Q: What does HSE06 + SOC give for GaAs0.5625Sb0.4375/In0.4375Ga0.5625As0.9375Sb0.0625 on In0.9375Al0.0625P(001)?
A: The CBO (In0.4375Ga0.5625As0.9375Sb0.0625 − GaAs0.5625Sb0.4375) is -0.415 eV, the VBO (GaAs0.5625Sb0.4375 − In0.4375Ga0.5625As0.9375Sb0.0625) is 0.244 eV, the calculated band gap of GaAs0.5625Sb0.4375 is 0.743 eV and the calculated band gap of In0.4375Ga0.5625As0.9375Sb0.0625 is 0.572 eV.

Q: What does r2SCAN+rVV10 give for Nb2O5(111) covered by Ta(110)?
A: The film–substrate separation is 1.11 Å.